DFT results

La2AgCu (Pmn21), (010) surface, 7.5 Å film / r2SCAN meta-GGA / density of states within about 0.2 eV of the Fermi level 0.903 states/eV per atom
(100) AsLaNRu surface (P4/nmm, No. 129), film thickness 8.1 Å / MVS / density of states within about 0.2 eV of the Fermi level 0.314 states/eV per atom
Ta3W2Mo, (100) film, about 8 Å thick (on the ordered crystal's own axes), with Ru for the outermost W / HSE06 hybrid DFT / density of states within about 0.2 eV of the Fermi level 0.681 states/eV per atom
Ni3Sb (Pm-3m) / HSE03 / density of states within about 0.2 eV of the Fermi level 0.615 states/eV per atom / mean Fermi velocity 4.716 10⁵ m/s
Pd3Ni, (0001) film, about 9 Å thick / SOGGA / density of states within about 0.2 eV of the Fermi level 1.916 states/eV per atom / spin polarisation near the Fermi level -62.21 % / largest spin moment on one atom 0.926 μB
TaRu2 intermetallic (I41/amd, No. 141), (001) surface plane, film thickness 12.0 Å / DFT (PBEsol) / density of states within about 0.2 eV of the Fermi level 0.920 states/eV per atom
TaAu5 intermetallic (P-62m, No. 189) / HSE06 hybrid DFT / density of states within about 0.2 eV of the Fermi level 0.283 states/eV per atom
barium iridium nickel silicide (BaIrNiSi2) (I-4m2, No. 119) / DFT (PBEsol) / density of states within about 0.2 eV of the Fermi level 0.565 states/eV per atom / shear modulus (Hill average) 34.35 GPa / Young's modulus (Hill average) 88.51 GPa / elastic constant C11 140.4 GPa / elastic constant C12 35.53 GPa / elastic constant C13 61.75 GPa
CrAl12 intermetallic, slab model of the (001) surface, around 8 Å in thickness / HSE06 hybrid DFT (remark: doubtful) / density of states within about 0.2 eV of the Fermi level 0.309 states/eV per atom
NiCu8 intermetallic (I4/mmm, No. 139) / DFT (PBEsol) / density of states within about 0.2 eV of the Fermi level 0.323 states/eV per atom / shear modulus (Hill average) 67.14 GPa / Young's modulus (Hill average) 178.7 GPa / elastic constant C11 287.2 GPa / elastic constant C12 88.34 GPa / elastic constant C13 152.3 GPa
tantalum rhenium silicide (TaReSi) (P-62m, No. 189), (10-10) surface plane, film thickness 17.8 Å / DFT-LDA / density of states within about 0.2 eV of the Fermi level 0.494 states/eV per atom
Sc2FeAg intermetallic (P4/mmm, No. 123), (110) surface plane, film thickness 4.4 Å / HISS+SOC (remark: doubtful) / density of states within about 0.2 eV of the Fermi level 0.838 states/eV per atom
Mn2RuSn intermetallic (F-43m, No. 216) / HSE06 hybrid DFT / density of states within about 0.2 eV of the Fermi level 0.199 states/eV per atom / spin polarisation near the Fermi level 83.41 % / largest spin moment on one atom 4.032 μB
MgZr2Rh intermetallic (P4mm, No. 99), (110) surface plane, film thickness 6.8 Å / WC / density of states within about 0.2 eV of the Fermi level 0.943 states/eV per atom
hafnium niobium molybdenum carbide (HfNb2MoC4) (C2/m, No. 12) / DFT (PBEsol) / density of states within about 0.2 eV of the Fermi level 0.413 states/eV per atom / shear modulus (Hill average) 199.6 GPa / Young's modulus (Hill average) 492.7 GPa / Poisson's ratio (Hill average) 0.234 / longitudinal speed of sound in a polycrystal 7.758 km/s / transverse speed of sound in a polycrystal 4.572 km/s
Ti2RuAu intermetallic (P4/mmm, No. 123) / HSE12s+SOC / density of states within about 0.2 eV of the Fermi level 0.705 states/eV per atom / mean Fermi velocity 3.957 10⁵ m/s
yttrium telluride (Y5Te), slab model of the (110) surface, thickness ≈ 13 Å, Lu substituted for the outermost Y / vdW-DF-cx / density of states within about 0.2 eV of the Fermi level 1.269 states/eV per atom
tantalum nickel phosphide (Ta4NiP) (P4/mcc, No. 124), (101) surface plane, film thickness 3.8 Å / r²SCAN+rVV10 / density of states within about 0.2 eV of the Fermi level 0.827 states/eV per atom
Ba2Pt2Al intermetallic (R-3m, No. 166), (10-11) surface plane, film thickness 15.0 Å / HSE06 hybrid DFT (remark: doubtful: the cells may differ in a second way, such as a distortion that only some of them made, so their differences needn't come from the stated change) / density of states within about 0.2 eV of the Fermi level 0.523 states/eV per atom
Rh2NiAl (Fm-3m), (110) surface, 8.3 Å film / HSE06 hybrid DFT / density of states within about 0.2 eV of the Fermi level 0.248 states/eV per atom / spin polarisation near the Fermi level -23.67 % / largest spin moment on one atom 1.359 μB
titanium tungsten niobium oxide (TiW2NbO8) (Cmmm, No. 65), (010) surface plane, film thickness 10.3 Å / r2SCAN meta-GGA / density of states within about 0.2 eV of the Fermi level 0.512 states/eV per atom
Ti2Se (C2/m), (100) surface, 13.7 Å film / r²SCAN+SOC / density of states within about 0.2 eV of the Fermi level 0.927 states/eV per atom
yttrium gallium nitride (Y4Ga2N) (I4/mmm, No. 139) / DFT (PBEsol) / density of states within about 0.2 eV of the Fermi level 0.501 states/eV per atom / shear modulus (Hill average) 36.06 GPa / Young's modulus (Hill average) 93.79 GPa / elastic constant C11 174.3 GPa / elastic constant C12 27.66 GPa / elastic constant C13 44.10 GPa
Zr5Zn intermetallic (P4/mmm, No. 123), (110) surface plane, film thickness 8.9 Å / r2SCAN meta-GGA / density of states within about 0.2 eV of the Fermi level 1.460 states/eV per atom